Relaxed structures from a DFT study of an adlayer of atomic Cl on Al-terminated D023-ZrAl3(110)

They can include metastable forms and reference structures, such as a clean host or a free molecule. Learned potentials proposed many of the starting structures, and made any amorphous part.

A slab (Al66Cl8Zr18), relaxed in rev-vdW-DF2 with the first 48 atoms held:
92
Lattice="12.1265 0 0 -0.2084 12.1247 0 0 0 25" pbc="T T F"
Al 6.063 0 6
Al 0.993 1.01 6
Al 8.05 2.021 6
Al 2.979 3.031 6
Al 10.036 4.042 6
Al 4.966 5.052 6
Al -0.104 6.062 6
Al 6.952 7.073 6
Al 1.882 8.083 6
Al 8.938 9.094 6
Al 3.869 10.104 6
Al 10.925 11.114 6
Al 3.529 0.505 7.417
Zr 10.662 1.439 7.417
Zr 5.437 2.602 7.417
Al 0.444 3.537 7.417
Al 7.502 4.546 7.417
Zr 2.508 5.481 7.417
Zr 9.41 6.644 7.417
Al 4.416 7.579 7.417
Al 11.474 8.588 7.417
Zr 6.481 9.523 7.417
Zr 1.256 10.685 7.417
Al 8.389 11.62 7.417
Al 6.063 0 8.834
Al 0.993 1.01 8.834
Al 8.05 2.021 8.834
Al 2.979 3.031 8.834
Al 10.036 4.042 8.834
Al 4.966 5.052 8.834
Al -0.104 6.062 8.834
Al 6.952 7.073 8.834
Al 1.882 8.083 8.834
Al 8.938 9.094 8.834
Al 3.869 10.104 8.834
Al 10.925 11.114 8.834
Zr 3.451 0.581 10.25
Al 10.584 1.516 10.25
Al 5.515 2.525 10.25
Zr 0.522 3.46 10.25
Zr 7.423 4.623 10.25
Al 2.43 5.558 10.25
Al 9.488 6.567 10.25
Zr 4.495 7.502 10.25
Zr 11.396 8.665 10.25
Al 6.403 9.599 10.25
Al 1.334 10.608 10.25
Zr 8.467 11.543 10.25
Al 6.096 0.011 11.608
Al 8.048 1.996 11.589
Al 10.038 4.033 11.589
Al 12.014 6.038 11.607
Al 1.895 8.09 11.608
Al 3.871 10.104 11.606
Al 0.982 1.029 11.724
Al 2.984 3.013 11.724
Al 4.982 5.05 11.726
Al 6.941 7.072 11.686
Al 8.947 9.102 11.682
Al 10.907 11.122 11.721
Zr 2.506 5.495 13.05
Zr 9.405 6.649 12.992
Zr 6.471 9.538 13.012
Zr 1.233 10.692 13.037
Zr 10.642 1.452 13.116
Zr 5.44 2.606 13.094
Al 0.426 3.538 13.224
Al 4.424 7.618 13.217
Al 8.45 11.537 13.244
Al 3.503 0.537 13.304
Al 11.418 8.591 13.298
Al 7.414 4.672 13.353
Al 8.053 2.049 14.294
Al 9.983 4.068 14.316
Al 5.877 12.068 14.336
Al -0.089 6.079 14.352
Al 1.871 8.06 14.356
Al 3.905 10.106 14.358
Al 6.981 7.158 14.534
Al 8.875 9.038 14.53
Al 1.076 0.845 14.611
Al 2.857 3.227 14.605
Al 4.786 5.256 14.648
Al 11.074 10.967 14.656
Cl 11.019 0.956 15.817
Cl 5.029 3.152 15.796
Cl 7.34 0.776 16.22
Cl 11.049 4.981 16.264
Cl 2.908 9.064 16.283
Cl 1.957 2.056 16.409
Cl 5.89 6.345 16.444
Cl 9.914 9.908 16.436

A slab (Al66Cl8Zr18), relaxed in rev-vdW-DF2 with the first 48 atoms held:
92
Lattice="12.1265 0 0 -0.2084 12.1247 0 0 0 25" pbc="T T F"
Al 6.063 0 6
Al 0.993 1.01 6
Al 8.05 2.021 6
Al 2.979 3.031 6
Al 10.036 4.042 6
Al 4.966 5.052 6
Al -0.104 6.062 6
Al 6.952 7.073 6
Al 1.882 8.083 6
Al 8.938 9.094 6
Al 3.869 10.104 6
Al 10.925 11.114 6
Al 3.529 0.505 7.417
Zr 10.662 1.439 7.417
Zr 5.437 2.602 7.417
Al 0.444 3.537 7.417
Al 7.502 4.546 7.417
Zr 2.508 5.481 7.417
Zr 9.41 6.644 7.417
Al 4.416 7.579 7.417
Al 11.474 8.588 7.417
Zr 6.481 9.523 7.417
Zr 1.256 10.685 7.417
Al 8.389 11.62 7.417
Al 6.063 0 8.834
Al 0.993 1.01 8.834
Al 8.05 2.021 8.834
Al 2.979 3.031 8.834
Al 10.036 4.042 8.834
Al 4.966 5.052 8.834
Al -0.104 6.062 8.834
Al 6.952 7.073 8.834
Al 1.882 8.083 8.834
Al 8.938 9.094 8.834
Al 3.869 10.104 8.834
Al 10.925 11.114 8.834
Zr 3.451 0.581 10.25
Al 10.584 1.516 10.25
Al 5.515 2.525 10.25
Zr 0.522 3.46 10.25
Zr 7.423 4.623 10.25
Al 2.43 5.558 10.25
Al 9.488 6.567 10.25
Zr 4.495 7.502 10.25
Zr 11.396 8.665 10.25
Al 6.403 9.599 10.25
Al 1.334 10.608 10.25
Zr 8.467 11.543 10.25
Al 6.022 0.002 11.611
Al 8.04 2.042 11.586
Al 10.008 4.04 11.582
Al 1.917 8.11 11.576
Al 3.854 10.105 11.622
Al 1.011 1.014 11.709
Al 2.988 3.005 11.726
Al 4.984 5.051 11.719
Al -0.103 6.079 11.665
Al 6.941 7.07 11.688
Al 8.957 9.099 11.694
Al 10.931 11.098 11.702
Zr 10.651 1.446 12.974
Zr 9.4 6.632 13.021
Zr 6.494 9.537 12.996
Zr 5.45 2.622 13.123
Zr 2.521 5.458 13.051
Zr 1.271 10.661 13.091
Al 4.437 7.609 13.233
Al 3.46 0.58 13.287
Al 0.412 3.523 13.301
Al 7.435 4.637 13.281
Al 11.372 8.637 13.346
Al 8.492 11.539 13.345
Al 1.716 7.883 14.181
Al 6.211 0.057 14.334
Al 8.092 2.013 14.291
Al 9.997 4.059 14.302
Al 4.091 10.276 14.358
Al 0.883 0.976 14.534
Al 11.939 6.025 14.537
Al 7.017 7.166 14.541
Al 2.838 3.181 14.646
Al 8.91 9.059 14.571
Al 10.934 11.173 14.56
Al 4.784 5.198 14.655
Cl 2.279 9.56 15.723
Cl 4.998 3.068 15.837
Cl 8.957 3.089 16.238
Cl 5.03 11.513 16.336
Cl 1.831 1.989 16.413
Cl 5.932 6.266 16.408
Cl 9.963 10.102 16.431
Cl 11.977 6.052 16.72

A slab (Al66Cl8Zr18), relaxed in rev-vdW-DF2 with the first 48 atoms held:
92
Lattice="12.1265 0 0 -0.2084 12.1247 0 0 0 25" pbc="T T F"
Al 6.063 0 6
Al 0.993 1.01 6
Al 8.05 2.021 6
Al 2.979 3.031 6
Al 10.036 4.042 6
Al 4.966 5.052 6
Al -0.104 6.062 6
Al 6.952 7.073 6
Al 1.882 8.083 6
Al 8.938 9.094 6
Al 3.869 10.104 6
Al 10.925 11.114 6
Al 3.529 0.505 7.417
Zr 10.662 1.439 7.417
Zr 5.437 2.602 7.417
Al 0.444 3.537 7.417
Al 7.502 4.546 7.417
Zr 2.508 5.481 7.417
Zr 9.41 6.644 7.417
Al 4.416 7.579 7.417
Al 11.474 8.588 7.417
Zr 6.481 9.523 7.417
Zr 1.256 10.685 7.417
Al 8.389 11.62 7.417
Al 6.063 0 8.834
Al 0.993 1.01 8.834
Al 8.05 2.021 8.834
Al 2.979 3.031 8.834
Al 10.036 4.042 8.834
Al 4.966 5.052 8.834
Al -0.104 6.062 8.834
Al 6.952 7.073 8.834
Al 1.882 8.083 8.834
Al 8.938 9.094 8.834
Al 3.869 10.104 8.834
Al 10.925 11.114 8.834
Zr 3.451 0.581 10.25
Al 10.584 1.516 10.25
Al 5.515 2.525 10.25
Zr 0.522 3.46 10.25
Zr 7.423 4.623 10.25
Al 2.43 5.558 10.25
Al 9.488 6.567 10.25
Zr 4.495 7.502 10.25
Zr 11.396 8.665 10.25
Al 6.403 9.599 10.25
Al 1.334 10.608 10.25
Zr 8.467 11.543 10.25
Al 6.066 0.01 11.65
Al 8.042 2.036 11.569
Al 10.001 4.039 11.591
Al 1.903 8.098 11.586
Al 3.86 10.095 11.582
Al 1 1.02 11.706
Al 2.987 3.007 11.739
Al 4.986 5.047 11.739
Al 12.013 6.067 11.658
Al 6.947 7.07 11.689
Al 8.953 9.107 11.697
Al 10.914 11.104 11.703
Zr 10.645 1.447 12.981
Zr 2.507 5.481 13.045
Zr 9.411 6.654 13.028
Zr 6.478 9.532 13.005
Zr 1.249 10.679 13.002
Zr 5.444 2.602 13.13
Al 4.441 7.595 13.2
Al 0.4 3.538 13.298
Al 7.441 4.64 13.265
Al 8.434 11.576 13.328
Al 3.461 0.541 13.363
Al 11.418 8.641 13.373
Al 8.051 2.018 14.272
Al 10.008 4.093 14.314
Al 1.859 8.037 14.299
Al 3.916 10.112 14.297
Al 0.905 0.953 14.54
Al 12.005 6.079 14.523
Al 7.009 7.161 14.537
Al 5.875 12.073 14.486
Al 2.818 3.204 14.65
Al 8.895 9.074 14.57
Al 10.959 11.174 14.56
Al 4.744 5.22 14.677
Cl 4.995 3.111 15.814
Cl 8.978 3.064 16.202
Cl 2.863 9.102 16.177
Cl 1.815 2.03 16.414
Cl 5.929 6.282 16.405
Cl 9.912 10.145 16.402
Cl 11.995 6.016 16.703
Cl 5.987 12.049 16.666

A slab (Al66Cl10Zr18), relaxed in rev-vdW-DF2 with the first 48 atoms held:
94
Lattice="12.1265 0 0 -0.2084 12.1247 0 0 0 25" pbc="T T F"
Al 6.063 0 6
Al 0.993 1.01 6
Al 8.05 2.021 6
Al 2.979 3.031 6
Al 10.036 4.042 6
Al 4.966 5.052 6
Al -0.104 6.062 6
Al 6.952 7.073 6
Al 1.882 8.083 6
Al 8.938 9.094 6
Al 3.869 10.104 6
Al 10.925 11.114 6
Al 3.529 0.505 7.417
Zr 10.662 1.439 7.417
Zr 5.437 2.602 7.417
Al 0.444 3.537 7.417
Al 7.502 4.546 7.417
Zr 2.508 5.481 7.417
Zr 9.41 6.644 7.417
Al 4.416 7.579 7.417
Al 11.474 8.588 7.417
Zr 6.481 9.523 7.417
Zr 1.256 10.685 7.417
Al 8.389 11.62 7.417
Al 6.063 0 8.834
Al 0.993 1.01 8.834
Al 8.05 2.021 8.834
Al 2.979 3.031 8.834
Al 10.036 4.042 8.834
Al 4.966 5.052 8.834
Al -0.104 6.062 8.834
Al 6.952 7.073 8.834
Al 1.882 8.083 8.834
Al 8.938 9.094 8.834
Al 3.869 10.104 8.834
Al 10.925 11.114 8.834
Zr 3.451 0.581 10.25
Al 10.584 1.516 10.25
Al 5.515 2.525 10.25
Zr 0.522 3.46 10.25
Zr 7.423 4.623 10.25
Al 2.43 5.558 10.25
Al 9.488 6.567 10.25
Zr 4.495 7.502 10.25
Zr 11.396 8.665 10.25
Al 6.403 9.599 10.25
Al 1.334 10.608 10.25
Zr 8.467 11.543 10.25
Al 8.042 1.98 11.58
Al 10.019 4.02 11.641
Al -0.096 6.066 11.583
Al 1.88 8.084 11.598
Al 3.893 10.145 11.619
Al 5.87 12.12 11.613
Al 0.984 1.037 11.711
Al 2.987 3.012 11.726
Al 4.992 5.041 11.731
Al 6.935 7.083 11.716
Al 8.933 9.109 11.721
Al 10.91 11.123 11.712
Zr 2.518 5.477 13.019
Zr 9.426 6.642 13.022
Zr 1.251 10.686 13.025
Zr 10.664 1.446 13.104
Zr 5.452 2.574 13.088
Zr 6.478 9.533 13.096
Al 3.521 0.517 13.197
Al 11.536 8.537 13.155
Al 8.483 11.53 13.223
Al 0.43 3.533 13.294
Al 7.513 4.536 13.264
Al 4.458 7.557 13.302
Al 8.093 2.019 14.282
Al 11.993 6.072 14.327
Al 1.891 8.113 14.351
Al 3.794 10.073 14.356
Al 5.869 12.111 14.423
Al 10.03 4.091 14.493
Al 1.119 0.839 14.588
Al 2.854 3.222 14.621
Al 4.793 5.169 14.619
Al 7.131 6.937 14.585
Al 11.145 10.95 14.64
Al 9.12 8.843 14.655
Cl 11.022 0.888 15.772
Cl 5.002 3.01 15.759
Cl 7.045 9.178 15.776
Cl 7.541 0.847 16.216
Cl 0.866 7.087 16.252
Cl 4.393 11.235 16.267
Cl 1.942 2.022 16.405
Cl 5.985 6.083 16.421
Cl 10.26 9.782 16.46
Cl 9.908 4.1 16.675

A slab (Al66Cl10Zr18), relaxed in rev-vdW-DF2 with the first 48 atoms held:
94
Lattice="12.1265 0 0 -0.2084 12.1247 0 0 0 25" pbc="T T F"
Al 6.063 0 6
Al 0.993 1.01 6
Al 8.05 2.021 6
Al 2.979 3.031 6
Al 10.036 4.042 6
Al 4.966 5.052 6
Al -0.104 6.062 6
Al 6.952 7.073 6
Al 1.882 8.083 6
Al 8.938 9.094 6
Al 3.869 10.104 6
Al 10.925 11.114 6
Al 3.529 0.505 7.417
Zr 10.662 1.439 7.417
Zr 5.437 2.602 7.417
Al 0.444 3.537 7.417
Al 7.502 4.546 7.417
Zr 2.508 5.481 7.417
Zr 9.41 6.644 7.417
Al 4.416 7.579 7.417
Al 11.474 8.588 7.417
Zr 6.481 9.523 7.417
Zr 1.256 10.685 7.417
Al 8.389 11.62 7.417
Al 6.063 0 8.834
Al 0.993 1.01 8.834
Al 8.05 2.021 8.834
Al 2.979 3.031 8.834
Al 10.036 4.042 8.834
Al 4.966 5.052 8.834
Al -0.104 6.062 8.834
Al 6.952 7.073 8.834
Al 1.882 8.083 8.834
Al 8.938 9.094 8.834
Al 3.869 10.104 8.834
Al 10.925 11.114 8.834
Zr 3.451 0.581 10.25
Al 10.584 1.516 10.25
Al 5.515 2.525 10.25
Zr 0.522 3.46 10.25
Zr 7.423 4.623 10.25
Al 2.43 5.558 10.25
Al 9.488 6.567 10.25
Zr 4.495 7.502 10.25
Zr 11.396 8.665 10.25
Al 6.403 9.599 10.25
Al 1.334 10.608 10.25
Zr 8.467 11.543 10.25
Al 6.094 0.026 11.583
Al 8.05 2.016 11.585
Al 10.048 4.051 11.595
Al 12 6.053 11.616
Al 1.84 8.079 11.6
Al 3.864 10.132 11.644
Al 0.985 1.028 11.717
Al 2.979 3.01 11.727
Al 4.968 5.046 11.724
Al 6.958 7.065 11.729
Al 8.957 9.089 11.715
Al 10.904 11.119 11.719
Zr 2.479 5.498 13.003
Zr 6.471 9.551 13.018
Zr 1.245 10.698 13.045
Zr 10.65 1.442 13.101
Zr 5.43 2.593 13.074
Zr 9.421 6.652 13.093
Al 0.43 3.526 13.184
Al 4.33 7.675 13.232
Al 11.451 8.594 13.223
Al 8.41 11.619 13.17
Al 3.532 0.506 13.285
Al 7.366 4.674 13.334
Al 8.041 2.06 14.297
Al 9.949 4.023 14.304
Al 5.874 12.082 14.312
Al 1.877 8.151 14.353
Al -0.07 6.061 14.459
Al 3.867 10.128 14.531
Al 1.118 0.845 14.618
Al 2.832 3.28 14.615
Al 4.74 5.268 14.629
Al 6.729 7.304 14.648
Al 8.711 9.222 14.601
Al 11.123 10.991 14.633
Cl 11.063 1.019 15.776
Cl 5.033 3.173 15.759
Cl 8.829 7.018 15.774
Cl 7.329 0.783 16.199
Cl 11.135 4.581 16.231
Cl 0.928 7.409 16.315
Cl 1.999 2.059 16.4
Cl 9.918 10.062 16.391
Cl 5.575 6.431 16.498
Cl 3.881 10.211 16.71

A slab (Al66Cl10Zr18), relaxed in rev-vdW-DF2 with the first 48 atoms held:
94
Lattice="12.1265 0 0 -0.2084 12.1247 0 0 0 25" pbc="T T F"
Al 6.063 0 6
Al 0.993 1.01 6
Al 8.05 2.021 6
Al 2.979 3.031 6
Al 10.036 4.042 6
Al 4.966 5.052 6
Al -0.104 6.062 6
Al 6.952 7.073 6
Al 1.882 8.083 6
Al 8.938 9.094 6
Al 3.869 10.104 6
Al 10.925 11.114 6
Al 3.529 0.505 7.417
Zr 10.662 1.439 7.417
Zr 5.437 2.602 7.417
Al 0.444 3.537 7.417
Al 7.502 4.546 7.417
Zr 2.508 5.481 7.417
Zr 9.41 6.644 7.417
Al 4.416 7.579 7.417
Al 11.474 8.588 7.417
Zr 6.481 9.523 7.417
Zr 1.256 10.685 7.417
Al 8.389 11.62 7.417
Al 6.063 0 8.834
Al 0.993 1.01 8.834
Al 8.05 2.021 8.834
Al 2.979 3.031 8.834
Al 10.036 4.042 8.834
Al 4.966 5.052 8.834
Al -0.104 6.062 8.834
Al 6.952 7.073 8.834
Al 1.882 8.083 8.834
Al 8.938 9.094 8.834
Al 3.869 10.104 8.834
Al 10.925 11.114 8.834
Zr 3.451 0.581 10.25
Al 10.584 1.516 10.25
Al 5.515 2.525 10.25
Zr 0.522 3.46 10.25
Zr 7.423 4.623 10.25
Al 2.43 5.558 10.25
Al 9.488 6.567 10.25
Zr 4.495 7.502 10.25
Zr 11.396 8.665 10.25
Al 6.403 9.599 10.25
Al 1.334 10.608 10.25
Zr 8.467 11.543 10.25
Al 6.083 0.019 11.644
Al 8.048 2.053 11.57
Al 10.004 4.043 11.57
Al 12.004 6.043 11.644
Al 1.889 8.087 11.583
Al 3.865 10.098 11.584
Al 0.989 1.034 11.737
Al 2.989 3.007 11.721
Al 4.981 5.045 11.721
Al 6.959 7.058 11.721
Al 8.963 9.084 11.721
Al 10.901 11.118 11.737
Zr 2.508 5.487 13.024
Zr 6.475 9.522 13.024
Zr 1.257 10.684 13.014
Zr 10.643 1.458 13.071
Zr 5.448 2.597 13.108
Zr 9.415 6.633 13.108
Al 4.365 7.629 13.147
Al 7.409 4.637 13.207
Al 3.552 0.51 13.299
Al 0.434 3.546 13.261
Al 11.469 8.564 13.299
Al 8.38 11.63 13.261
Al 8.028 2.051 14.28
Al 10.005 4.062 14.281
Al 1.889 8.041 14.327
Al 3.91 10.097 14.327
Al -0.056 6.046 14.499
Al 5.872 12.077 14.498
Al 1.134 0.816 14.622
Al 2.853 3.198 14.59
Al 8.77 9.217 14.589
Al 11.121 10.977 14.622
Al 4.716 5.227 14.663
Al 6.773 7.32 14.664
Cl 11.107 1.002 15.744
Cl 5.096 3.167 15.776
Cl 8.839 6.975 15.776
Cl 8.756 3.311 16.183
Cl 2.889 9.078 16.228
Cl 2.035 2.02 16.413
Cl 9.933 10.056 16.413
Cl 5.615 6.401 16.464
Cl -0.074 5.857 16.675
Cl 6.06 12.098 16.674

A slab (Al66Cl12Zr18), relaxed in rev-vdW-DF2 with the first 48 atoms held:
96
Lattice="12.1265 0 0 -0.2084 12.1247 0 0 0 25" pbc="T T F"
Al 6.063 0 6
Al 0.993 1.01 6
Al 8.05 2.021 6
Al 2.979 3.031 6
Al 10.036 4.042 6
Al 4.966 5.052 6
Al -0.104 6.062 6
Al 6.952 7.073 6
Al 1.882 8.083 6
Al 8.938 9.094 6
Al 3.869 10.104 6
Al 10.925 11.114 6
Al 3.529 0.505 7.417
Zr 10.662 1.439 7.417
Zr 5.437 2.602 7.417
Al 0.444 3.537 7.417
Al 7.502 4.546 7.417
Zr 2.508 5.481 7.417
Zr 9.41 6.644 7.417
Al 4.416 7.579 7.417
Al 11.474 8.588 7.417
Zr 6.481 9.523 7.417
Zr 1.256 10.685 7.417
Al 8.389 11.62 7.417
Al 6.063 0 8.834
Al 0.993 1.01 8.834
Al 8.05 2.021 8.834
Al 2.979 3.031 8.834
Al 10.036 4.042 8.834
Al 4.966 5.052 8.834
Al -0.104 6.062 8.834
Al 6.952 7.073 8.834
Al 1.882 8.083 8.834
Al 8.938 9.094 8.834
Al 3.869 10.104 8.834
Al 10.925 11.114 8.834
Zr 3.451 0.581 10.25
Al 10.584 1.516 10.25
Al 5.515 2.525 10.25
Zr 0.522 3.46 10.25
Zr 7.423 4.623 10.25
Al 2.43 5.558 10.25
Al 9.488 6.567 10.25
Zr 4.495 7.502 10.25
Zr 11.396 8.665 10.25
Al 6.403 9.599 10.25
Al 1.334 10.608 10.25
Zr 8.467 11.543 10.25
Al 6.095 0.028 11.595
Al 8.063 2.06 11.616
Al 10.035 4.042 11.627
Al 12.008 6.022 11.616
Al 1.851 8.055 11.595
Al 3.869 10.104 11.633
Al 0.988 1.032 11.731
Al 2.988 3.038 11.7
Al 4.957 5.045 11.699
Al 6.956 7.05 11.731
Al 8.96 9.081 11.699
Al 10.903 11.127 11.701
Zr 6.486 9.528 13.007
Zr 1.25 10.679 13.007
Zr 10.642 1.439 13.095
Zr 5.43 2.594 13.097
Zr 2.515 5.49 13.096
Zr 9.429 6.644 13.094
Al 0.477 3.486 13.189
Al 7.469 4.597 13.189
Al 11.435 8.612 13.195
Al 8.426 11.597 13.194
Al 3.567 0.444 13.267
Al 4.377 7.64 13.267
Al 1.871 8.191 14.338
Al 5.864 12.017 14.337
Al 8.019 1.931 14.399
Al 10.037 4.042 14.414
Al -0.075 6.153 14.397
Al 3.868 10.105 14.508
Al 2.889 2.928 14.584
Al 5.058 5.156 14.584
Al 8.763 9.246 14.578
Al 11.101 10.965 14.58
Al 1.138 0.711 14.682
Al 6.811 7.372 14.681
Cl 11.142 1.074 15.759
Cl 5.17 3.071 15.751
Cl 2.774 5.012 15.75
Cl 8.929 7.005 15.759
Cl 8.546 3.354 16.181
Cl 11.528 4.731 16.18
Cl 7.05 0.356 16.312
Cl 0.898 7.73 16.315
Cl 9.931 10.103 16.39
Cl 2.178 1.747 16.47
Cl 5.766 6.338 16.469
Cl 3.868 10.106 16.685

A slab (Al66Cl12Zr18), relaxed in rev-vdW-DF2 with the first 48 atoms held:
96
Lattice="12.1265 0 0 -0.2084 12.1247 0 0 0 25" pbc="T T F"
Al 6.063 0 6
Al 0.993 1.01 6
Al 8.05 2.021 6
Al 2.979 3.031 6
Al 10.036 4.042 6
Al 4.966 5.052 6
Al -0.104 6.062 6
Al 6.952 7.073 6
Al 1.882 8.083 6
Al 8.938 9.094 6
Al 3.869 10.104 6
Al 10.925 11.114 6
Al 3.529 0.505 7.417
Zr 10.662 1.439 7.417
Zr 5.437 2.602 7.417
Al 0.444 3.537 7.417
Al 7.502 4.546 7.417
Zr 2.508 5.481 7.417
Zr 9.41 6.644 7.417
Al 4.416 7.579 7.417
Al 11.474 8.588 7.417
Zr 6.481 9.523 7.417
Zr 1.256 10.685 7.417
Al 8.389 11.62 7.417
Al 6.063 0 8.834
Al 0.993 1.01 8.834
Al 8.05 2.021 8.834
Al 2.979 3.031 8.834
Al 10.036 4.042 8.834
Al 4.966 5.052 8.834
Al -0.104 6.062 8.834
Al 6.952 7.073 8.834
Al 1.882 8.083 8.834
Al 8.938 9.094 8.834
Al 3.869 10.104 8.834
Al 10.925 11.114 8.834
Zr 3.451 0.581 10.25
Al 10.584 1.516 10.25
Al 5.515 2.525 10.25
Zr 0.522 3.46 10.25
Zr 7.423 4.623 10.25
Al 2.43 5.558 10.25
Al 9.488 6.567 10.25
Zr 4.495 7.502 10.25
Zr 11.396 8.665 10.25
Al 6.403 9.599 10.25
Al 1.334 10.608 10.25
Zr 8.467 11.543 10.25
Al 6.084 0.004 11.622
Al 8.046 1.999 11.622
Al 10.006 4.002 11.59
Al -0.09 6.027 11.618
Al 1.919 8.07 11.617
Al 3.909 10.135 11.591
Al 0.992 1.037 11.725
Al 2.986 3.036 11.711
Al 4.961 5.045 11.71
Al 6.925 7.074 11.726
Al 8.935 9.101 11.704
Al 10.918 11.118 11.704
Zr 9.432 6.633 12.988
Zr 1.269 10.663 12.987
Zr 10.662 1.434 13.08
Zr 5.45 2.59 13.12
Zr 2.515 5.474 13.122
Zr 6.487 9.524 13.081
Al 3.544 0.479 13.166
Al 7.526 4.533 13.168
Al 11.57 8.494 13.205
Al 8.509 11.504 13.235
Al 0.47 3.496 13.296
Al 4.457 7.555 13.294
Al 10.075 4.112 14.323
Al 3.797 10.065 14.325
Al 8.126 2.009 14.421
Al 11.98 6.062 14.445
Al 1.883 8.124 14.443
Al 5.874 12.051 14.42
Al 1.128 0.72 14.619
Al 2.915 2.936 14.607
Al 5.06 5.125 14.603
Al 7.246 6.948 14.622
Al 9.153 8.876 14.613
Al 11.15 10.909 14.614
Cl 11.059 0.898 15.753
Cl 5.127 2.901 15.777
Cl 2.926 5.065 15.786
Cl 7.029 9.132 15.754
Cl 7.525 0.558 16.194
Cl 8.933 3.541 16.225
Cl 4.358 11.229 16.221
Cl 2.034 1.822 16.441
Cl 6.159 6.012 16.441
Cl 10.274 9.769 16.454
Cl 11.79 5.771 16.597
Cl 2.222 8.322 16.59

A slab (Al66Cl12Zr18), relaxed in rev-vdW-DF2 with the first 48 atoms held:
96
Lattice="12.1265 0 0 -0.2084 12.1247 0 0 0 25" pbc="T T F"
Al 6.063 0 6
Al 0.993 1.01 6
Al 8.05 2.021 6
Al 2.979 3.031 6
Al 10.036 4.042 6
Al 4.966 5.052 6
Al -0.104 6.062 6
Al 6.952 7.073 6
Al 1.882 8.083 6
Al 8.938 9.094 6
Al 3.869 10.104 6
Al 10.925 11.114 6
Al 3.529 0.505 7.417
Zr 10.662 1.439 7.417
Zr 5.437 2.602 7.417
Al 0.444 3.537 7.417
Al 7.502 4.546 7.417
Zr 2.508 5.481 7.417
Zr 9.41 6.644 7.417
Al 4.416 7.579 7.417
Al 11.474 8.588 7.417
Zr 6.481 9.523 7.417
Zr 1.256 10.685 7.417
Al 8.389 11.62 7.417
Al 6.063 0 8.834
Al 0.993 1.01 8.834
Al 8.05 2.021 8.834
Al 2.979 3.031 8.834
Al 10.036 4.042 8.834
Al 4.966 5.052 8.834
Al -0.104 6.062 8.834
Al 6.952 7.073 8.834
Al 1.882 8.083 8.834
Al 8.938 9.094 8.834
Al 3.869 10.104 8.834
Al 10.925 11.114 8.834
Zr 3.451 0.581 10.25
Al 10.584 1.516 10.25
Al 5.515 2.525 10.25
Zr 0.522 3.46 10.25
Zr 7.423 4.623 10.25
Al 2.43 5.558 10.25
Al 9.488 6.567 10.25
Zr 4.495 7.502 10.25
Zr 11.396 8.665 10.25
Al 6.403 9.599 10.25
Al 1.334 10.608 10.25
Zr 8.467 11.543 10.25
Al 6.07 0.003 11.628
Al 8.08 2.053 11.591
Al 10.069 4.051 11.625
Al 12.012 6.05 11.622
Al 1.833 8.062 11.581
Al 3.846 10.08 11.618
Al 0.989 1.003 11.705
Al 2.962 3.029 11.732
Al 4.957 5.077 11.706
Al 6.966 7.058 11.702
Al 8.963 9.093 11.739
Al 10.932 11.123 11.699
Zr 5.451 2.606 13.001
Zr 6.473 9.519 13.011
Zr 10.658 1.435 13.098
Zr 2.507 5.49 13.08
Zr 9.416 6.629 13.097
Zr 1.264 10.69 13.098
Al 0.494 3.505 13.187
Al 7.484 4.589 13.185
Al 4.43 7.553 13.226
Al 11.428 8.619 13.187
Al 3.615 0.434 13.273
Al 8.336 11.656 13.254
Al 7.945 2.025 14.327
Al 1.939 8.109 14.296
Al 9.964 4.028 14.42
Al -0.077 6.097 14.414
Al 3.957 10.043 14.435
Al 5.873 12.112 14.495
Al 1.108 1.087 14.6
Al 5.129 4.872 14.583
Al 6.802 7.235 14.575
Al 10.816 11.017 14.576
Al 3.296 2.876 14.681
Al 8.619 9.24 14.701
Cl 2.9 4.997 15.74
Cl 0.774 10.953 15.743
Cl 11.144 1.206 15.752
Cl 9.051 7.13 15.763
Cl 11.432 4.625 16.177
Cl 0.738 7.612 16.196
Cl 8.473 3.127 16.252
Cl 5.971 6.059 16.393
Cl 2.281 1.827 16.474
Cl 3.762 9.511 16.547
Cl 9.652 10.31 16.47
Cl 6.317 0.175 16.649
